the (110) AuCuHfIn surface (F-43m, no. 216) (9.2 Å thick film) was studied in HSE, where its near-Fermi-level density of states (DOS, window half-width ≈ 0.2 eV) equals 0.340 states/eV per atom.
Ag2Pd3Sn (Cmmm, no. 65) was studied in MGGAC, where its near-Fermi-level density of states (DOS, window half-width ≈ 0.2 eV) equals 0.252 states/eV per atom.